Simulation summary

We ran r2SCAN on Zr4Cu2C (space group Fd-3m, No. 227) and found that its avg. Bader charge (Zr) is 1.22 e, its avg. Bader charge (Cu) is -1.35 e and its avg. Bader charge (C) is -2.20 e.

We ran r²SCAN+rVV10 on Cu2TeCl6 (space group R-3, No. 148) and found that its avg. Bader charge (Cu) is 0.70 e, its avg. Bader charge (Te) is 1.71 e and its avg. Bader charge (Cl) is -0.52 e.